Simulation summary

DFT (r2SCAN) run on YbBO3 (C2/c) finished: density = 7.32 g/cm³, energy above competing phases = -58 meV/atom, cohesive energy = 6.50 eV/atom
r2SCAN+rVV10 run on Al1 Bi2 Cs3 (P21/c, #14) finished: density = 4.99 g/cm³, energy above competing phases = 21 meV/atom, cohesive energy = 2.35 eV/atom
DFT (r2SCAN) run on Bi1 Li3 Nd2 O12 Te2 (I41/acd, #142) finished: density = 6.43 g/cm³, energy above competing phases = -2 meV/atom
DFT (r2SCAN) run on TiPdSi (Pnma) finished: density = 6.87 g/cm³, energy above competing phases = -92 meV/atom, cohesive energy = 5.35 eV/atom, states at Fermi level = 0.13 per eV per atom
DFT-PBEsol run on Al1 Mg1 N8 Ti6 (Fm-3m, #225) finished: density = 5.06 g/cm³, energy above competing phases = 47 meV/atom, states at Fermi level = 0.27 per eV per atom
r2SCAN+rVV10 run on Au2 Cu2 S4 Ti1 (P42/mcm, #132) finished: density = 5.57 g/cm³, energy above competing phases = 104 meV/atom, cohesive energy = 4.22 eV/atom
DFT (r2SCAN) run on Be4 Ge3 O10 (Pmn21, #31) finished: density = 4.95 g/cm³, energy above competing phases = 78 meV/atom, cohesive energy = 5.55 eV/atom
DFT (r2SCAN) run on Al1 Nb3 O6 (P6322, #182) finished: density = 6.08 g/cm³, energy above competing phases = 62 meV/atom, cohesive energy = 6.70 eV/atom